Computed values

Calculations on non-crystalline silicon scandium oxynitride (Sc/(Si+Sc) = 0.29, N/(N+O) = 0.11) with DFT (r2SCAN) (remark: a learned potential made the glass) yield a theoretical gap with tail states of 3.607 eV.
With hybrid DFT (HSE06), we obtain for non-crystalline Al0.63Si0.28Y0.09O1.64 (remark: a learned potential made the glass) a theoretical gap with tail states of 5.453 eV.
With hybrid DFT (HSE06), we obtain for non-crystalline Si0.53Sr0.4Sc0.07O1.57 (remark: a learned potential made the glass) a theoretical gap with tail states of 5.556 eV.
Calculations on non-crystalline Si0.65Ta0.13Y0.12Al0.1O1.96 with hybrid DFT (HSE06) (remark: a learned potential made the glass) yield a theoretical gap with tail states of 5.140 eV.
Calculations on non-crystalline silicon yttrium oxynitride (Y/(Si+Y) = 0.41, N/(N+O) = 0.29) with hybrid DFT (HSE06) (remark: a learned potential made the glass) yield a theoretical gap with tail states of 4.339 eV.
Calculations on non-crystalline Al0.57Si0.35Ti0.08O1.71 with hybrid DFT (HSE06) (remark: a learned potential made the glass) yield a theoretical gap with tail states of 4.810 eV.
Calculations on non-crystalline silicon scandium strontium oxynitride (Sc/(Si+Sc+Sr) = 0.27, Sr/(Si+Sc+Sr) = 0.09, N/(N+O) = 0.32) with hybrid DFT (HSE06) (remark: a learned potential made the glass) yield a theoretical gap with tail states of 4.414 eV.
Calculations on non-crystalline Si0.73Al0.27O1.87 with DFT (r2SCAN) (remark: a learned potential made the glass) yield a theoretical gap with tail states of 4.928 eV.
Calculations on non-crystalline Si0.79Al0.21O1.9 with hybrid DFT (HSE06) (remark: a learned potential made the glass) yield a theoretical gap with tail states of 5.995 eV.
With hybrid DFT (HSE06), we obtain for amorphous La51Si41Mg8 oxide (remark: a learned potential made the glass) a theoretical gap with tail states of 5.648 eV.
Calculations on non-crystalline aluminum silicon oxynitride (Si/(Al+Si) = 0.49, N/(N+O) = 0.34) with hybrid DFT (HSE06) (remark: a learned potential made the glass) yield a theoretical gap with tail states of 4.534 eV.
With hybrid DFT (HSE06), we obtain for non-crystalline Si0.9Sc0.1O1.95 (remark: a learned potential made the glass) a theoretical gap with tail states of 5.983 eV.
With hybrid DFT (HSE06), we obtain for non-crystalline silicon strontium magnesium lanthanum oxynitride (Sr/(Si+Sr+Mg+La) = 0.31, Mg/(Si+Sr+Mg+La) = 0.22, La/(Si+Sr+Mg+La) = 0.09, N/(N+O) = 0.07) (remark: a learned potential made the glass) a theoretical gap with tail states of 4.267 eV.
Calculations on non-crystalline silicon magnesium oxynitride (Mg/(Si+Mg) = 0.28, N/(N+O) = 0.34) with hybrid DFT (HSE06) (remark: a learned potential made the glass) yield a theoretical gap with tail states of 4.343 eV.